Calculated properties

Formula; Symmetry; Theory; Density of states within about 0.2 eV of the Fermi energy [states/eV per atom]; Mean magnitude of the group velocity on the Fermi surface [10⁵ m/s]
AlCu; P-6m2; DFT-LDA; 0.241; 8.512